DFT results

Cu7GaAl4 (space group P-1), neutral Cu vacancy (next to 5 Al, 6 Cu and 1 Ga), 24-atom cell, from the pure elements
functional: DFT (PBEsol)
E_f: 0.90 eV

Mg₂Cd₂SeTe₃ (space group C2), neutral V_Te center (site 1 of 3), vs. pure elements, 32 atoms/cell
functional: HSE06 hybrid DFT
remark: doubtful: it includes the strain energy of another functional's geometry
E_f: 3.26 eV

IrNi₃CuAl₅ (space group P4mm), neutral Al_Ni center (next to 8 Al), vs. pure elements, 40 atoms/cell
functional: HSE06 hybrid DFT
remark: doubtful: it includes the strain energy of another functional's geometry
E_f: 1.66 eV

La2Ni9Si (space group Cmmm), neutral La vacancy, 36-atom cell, from the pure elements
functional: HSE06 hybrid DFT
remark: doubtful: it includes the strain energy of another functional's geometry
E_f: 4.97 eV

Sr₄TiCoO₈ (space group Cmmm), neutral Oᵢ center, vs. pure elements, 28 atoms/cell
functional: r2SCAN meta-GGA
E_f: 0.79 eV

Hf₄AlC₂Te (space group P-6m2), neutral Hf_Al center, vs. pure elements, 32 atoms/cell
functional: revTPSS
remark: doubtful: it includes the strain energy of another functional's geometry
E_f: 1.64 eV

LaYInGa (space group P4mm), neutral In_La center, vs. pure elements, 32 atoms/cell
functional: r2SCAN meta-GGA
E_f: 0.70 eV

Ba₄PtPdBr₂ (space group P2/m), neutral V_Pd center, vs. pure elements, 32 atoms/cell
functional: DFT (PBEsol)
E_f: 1.03 eV

Au₄AgCu₂ (space group Pbam), neutral Au_Ag center, vs. pure elements, 28 atoms/cell
functional: r2SCAN meta-GGA
E_f: -0.01 eV

HfZrCGe (space group P-6m2), neutral V_C center, vs. pure elements, 32 atoms/cell
functional: PET-MAD-S 1.6 (machine-learned potential)
E_f: 3.46 eV

HfNi₂Si₂ (space group P4/nmm), neutral V_Hf center, vs. pure elements, 40 atoms/cell
functional: r2SCAN meta-GGA
E_f: 4.07 eV

HfPdSi (space group P31m), neutral Pd_Si center (next to 3 Hf and 6 Pd), vs. pure elements, 27 atoms/cell
functional: DFT (PBEsol)
E_f: 1.15 eV

WPt₆Ni (space group P4/mmm), neutral V_Pt center (next to 8 Pt and 4 W), vs. pure elements, 32 atoms/cell
functional: DFT (PBEsol)
E_f: 1.51 eV

MgAgZn₂ (space group I-4m2), neutral Ag_Mg center, vs. pure elements, 32 atoms/cell
functional: r2SCAN+SOC
remark: doubtful: it includes the strain energy of another functional's geometry
E_f: 0.23 eV

MgPd₄In₃ (space group I4/mmm), neutral V_Mg center, vs. pure elements, 32 atoms/cell
functional: optB86b-vdW
remark: doubtful: it includes the strain energy of another functional's geometry
E_f: 2.27 eV

Y₄ScSe₇ (space group Cm), neutral Sc_Y center (site 2 of 4), vs. pure elements, 36 atoms/cell
functional: DFT-LDA
remark: doubtful: it includes the strain energy of another functional's geometry
E_f: 0.66 eV

V2Pt3 (space group I4/mmm), neutral Pt-on-V antisite, 25-atom cell, Pt-rich
functional: MS-B86bl
remark: doubtful: it includes the strain energy of another functional's geometry
E_f: -0.53 eV

Sc₂IrInO₈ (space group Cmmm), neutral V_Sc center, vs. pure elements, 24 atoms/cell
functional: DFT (PBEsol)
E_f: 12.60 eV

NbMo11Al4 (space group I-42m), neutral Nb-on-Mo antisite (site 1 of 3), 32-atom cell, from the pure elements
functional: r2SCAN meta-GGA
E_f: -0.12 eV

TaMoSSe₃ (space group P3m1), neutral V_Ta center (next to 3 S and 3 Se), vs. pure elements, 48 atoms/cell
functional: r2SCAN-L
remark: doubtful: it includes the strain energy of another functional's geometry
E_f: 3.95 eV

Y₂ZrO₅ (space group C2/c), neutral V_Zr center, vs. pure elements, 32 atoms/cell
functional: DFT (PBEsol)
remark: doubtful: the cell, or its vacuum, may be too small for this result
E_f: 15.29 eV

ZnGa₂SnN₄ (space group I-4), neutral Sn_Ga center (site 1 of 2), vs. pure elements, 40 atoms/cell
functional: SevenNet-l3i5 (machine-learned potential)
E_f: 1.53 eV

BaSrPdAg (space group F-43m), neutral Sr vacancy, 32-atom cell, from the pure elements
functional: DFT (PBEsol)
E_f: 1.67 eV

rubidium nickel tribromide (space group P6₃/mmc), neutral Fᵢ center, vs. pure elements, 30 atoms/cell
functional: SCAN+rVV10
remark: not the ground state; doubtful: it includes the strain energy of another functional's geometry
E_f: -0.47 eV